At the LAK on r²SCAN geometries level, an O atom (bonded to 1 Ga and 2 Zn; 3.01 Å from the defect) at interstitial H (charge -1; as H on metal; nearest metals Ga at 1.6 Å, In at 2.1 Å, Zn at 2.6 Å, Zn at 3.2 Å and Zn at 3.3 Å) in amorphous InGaZnO4 cooled from the melt at 3 K/ps (remark: such values missed their lab check; a learned potential made the glass; usually not the lowest form at this charge; includes a lasting rearrangement of the glass) shows a NQCC C_Q for ¹⁷O of 4.82 MHz.